Computed values

Compound, Space group, Case, Theory, Result
GaNbO4, C2/m, at 300 K, DFT-r2SCAN, lattice heat conductivity 8.9 W m⁻¹ K⁻¹; lattice contribution to thermal conductivity in the isotopically pure limit 8.9 W m⁻¹ K⁻¹; polycrystalline lattice thermal conductivity (100 nm grain size) 5.3 W m⁻¹ K⁻¹; thermal diffusivity α (lattice only) 3.6 mm²/s; volumetric heat capacity at constant volume 2.48 MJ/(m³ K); anharmonic phonon linewidth as a percentage of phonon frequency (weighted by heat capacity) 2.4
Ga2(SeO3)3, P63/m, at 600 K, DFT-r2SCAN, median mean free path of heat-carrying phonons 29 nm; thermal-conductivity-weighted median phonon group velocity 2.8 km/s; thermal-conductivity-weighted median phonon lifetime 9.0 ps
tephroite (Mn2SiO4), -, at 300 kelvin, r²SCAN+U, κph ∥ a 2.3 W m⁻¹ K⁻¹; lattice contribution to the b-axis thermal conductivity 4.4 W m⁻¹ K⁻¹; lattice thermal conductivity along [001] 4.8 W m⁻¹ K⁻¹
CaSi2B2O8, Pnma, at 600 K, DFT-r2SCAN, lattice thermal conductivity along the a axis within a single 100 nm grain 3.1 W m⁻¹ K⁻¹; lattice thermal conductivity along the b axis within a single 100 nm grain 3.5 W m⁻¹ K⁻¹; phonon thermal conductivity in the c direction inside one 100 nm grain 3.2 W m⁻¹ K⁻¹